{"formula": "IrSi on α-Ga₂O₃(11-20)", "xc": "r2SCAN with HSE06 band edges", "remark": "this method failed its lab check", "Ec − EF at the interface [eV]": 0.64, "EF − Ev at the interface [eV]": 3.98}
{"formula": "Zr3Ga2 on N-terminated diamond(001)", "xc": "r2SCAN with HSE06 band edges", "remark": "this method failed its lab check", "Ec − EF at the interface [eV]": 3.71, "EF − Ev at the interface [eV]": 1.58}
{"formula": "Co2Si on 6H-SiC(000-1)", "xc": "r2SCAN with HSE06 band edges", "remark": "this method failed its lab check", "Ec − EF at the interface [eV]": 1.26, "EF − Ev at the interface [eV]": 1.65}
{"formula": "VB₂ on InAlAs₂(001)", "xc": "r2SCAN with HSE06 band edges", "remark": "this method failed its lab check", "Ec − EF at the interface [eV]": 0.40, "EF − Ev at the interface [eV]": 0.96}
{"formula": "Bi(0001) on a KCl(001) substrate", "xc": "r2SCAN+rVV10 with HSE06 band edges", "Ec − EF at the interface [eV]": 3.14}
{"formula": "I41/amd Sn(110) on P63mc GaN(10-10)", "xc": "r2SCAN+rVV10 with HSE06 band edges", "remark": "this method failed a lab check: a barrier's change between two metals on one substrate", "Ec − EF at the interface [eV]": 1.13, "EF − Ev at the interface [eV]": 2.07}
{"formula": "YCu5 on GaN(000-1)", "xc": "r2SCAN with HSE06 band edges", "remark": "this method failed its lab check", "Ec − EF at the interface [eV]": 0.30, "EF − Ev at the interface [eV]": 2.85}
{"formula": "R-3m Bi(01-12) on R-3c AlF3(10-14)", "xc": "r2SCAN+rVV10 with HSE06 band edges", "remark": "this method failed a lab check: a barrier's change between two metals on one substrate", "Ec − EF at the interface [eV]": 1.07, "EF − Ev at the interface [eV]": 9.68}
{"formula": "NbPd₃ on 3C-SiC(110)", "xc": "r2SCAN with HSE06 band edges", "remark": "this method failed its lab check", "Ec − EF at the interface [eV]": 0.69, "EF − Ev at the interface [eV]": 1.54}
{"formula": "Mg₂V₂O₇(001) with a ThTe(110) overlayer", "xc": "r2SCAN+rVV10 with HSE06 band edges", "remark": "this method failed a lab check: a barrier's change between two metals on one substrate", "Ec − EF at the interface [eV]": 0.33, "EF − Ev at the interface [eV]": 3.89}
{"formula": "MoSe₂(0001) with a PrB₆(111) overlayer", "xc": "r2SCAN+rVV10 with HSE06 band edges", "remark": "this method failed a lab check: a barrier's change between two metals on one substrate; 4f levels left out", "Ec − EF at the interface [eV]": 0.28, "EF − Ev at the interface [eV]": 1.12}
{"formula": "Pd2As on BAs(110)", "xc": "r2SCAN with HSE06 band edges", "remark": "this method failed its lab check", "Ec − EF at the interface [eV]": 1.45, "EF − Ev at the interface [eV]": 0.32}
{"formula": "BeTe(110) with a LaCd(110) overlayer", "xc": "r2SCAN+rVV10 with HSE06 band edges", "remark": "this method failed a lab check: a barrier's change between two metals on one substrate", "Ec − EF at the interface [eV]": 1.01, "EF − Ev at the interface [eV]": 1.38}
{"formula": "Li₂CN₂(101) with a LaCd(111) overlayer", "xc": "r2SCAN+rVV10 with HSE06 band edges", "remark": "this method failed a lab check: a barrier's change between two metals on one substrate", "Ec − EF at the interface [eV]": 1.42, "EF − Ev at the interface [eV]": 3.50}
{"formula": "NbO on Ge(111)", "xc": "r2SCAN with HSE06 band edges", "remark": "this method failed its lab check", "Ec − EF at the interface [eV]": 0.58, "EF − Ev at the interface [eV]": 0.07}
{"formula": "Ho on InGaAs₂(001)", "xc": "r2SCAN with HSE06 band edges", "remark": "this method failed a lab check: a barrier's change between two contacts on one III–V crystal; this method failed a lab check: a barrier's change between two nitrides or other such compounds on Si or Ge; 4f levels left out", "Ec − EF at the interface [eV]": -0.49, "EF − Ev at the interface [eV]": 1.01}
{"formula": "As in place of Si at the interface of NiSi2(110) on Si(110)", "case": "1.59×10¹⁴ per cm²", "xc": "r2SCAN", "remark": "a nearly equal site gives another shift; an idealized interface; this method failed its lab check", "electron SBH [eV]": 0.08, "SBH for holes [eV]": 0.70}
{"formula": "In_Ge or In_Si substitutional defect at the C49-TiSi₂(010)/Si₀.₅Ge₀.₅(001) interface", "case": "1.62 × 10¹⁴ atoms per square centimeter", "xc": "r2SCAN", "remark": "a nearly equal site gives another shift; the Fermi level reaches a band edge; an idealized interface; this method failed its lab check", "electron SBH [eV]": 0.58, "SBH for holes [eV]": 0.01}
{"formula": "Ru on InGaAs₂(001)", "xc": "r2SCAN with HSE06 band edges", "remark": "this method failed a lab check: a barrier's change between two contacts on one III–V crystal; this method failed a lab check: a barrier's change between two nitrides or other such compounds on Si or Ge", "Ec − EF at the interface [eV]": -0.08, "EF − Ev at the interface [eV]": 0.60}
{"formula": "TaRh3 on c-BN(001)", "xc": "r2SCAN with HSE06 band edges", "remark": "this method failed its lab check", "Ec − EF at the interface [eV]": 3.25, "EF − Ev at the interface [eV]": 2.54}
{"formula": "NiSi₂ on AlP(001)", "xc": "r2SCAN with HSE06 band edges", "remark": "this method failed a lab check: a barrier's change between two contacts on one III–V crystal; this method failed a lab check: a barrier's change between two nitrides or other such compounds on Si or Ge", "Ec − EF at the interface [eV]": 1.14, "EF − Ev at the interface [eV]": 1.11}
{"formula": "ZrOs₂ on AlN(000-1)", "xc": "r2SCAN with HSE06 band edges", "remark": "this method failed its lab check", "Ec − EF at the interface [eV]": 1.89, "EF − Ev at the interface [eV]": 3.72}
{"formula": "Pt(001) on a BaSO₄(001) substrate", "xc": "r2SCAN+rVV10 with HSE06 band edges", "Ec − EF at the interface [eV]": 4.70}
{"formula": "Rh(111)/monolayer SnSe contact", "xc": "r2SCAN+rVV10 with HSE06 band edges", "remark": "this method failed a lab check: a barrier's change between two contacts, against spectra", "Ec − EF at the interface [eV]": 0.574, "EF − Ev at the interface [eV]": 0.971}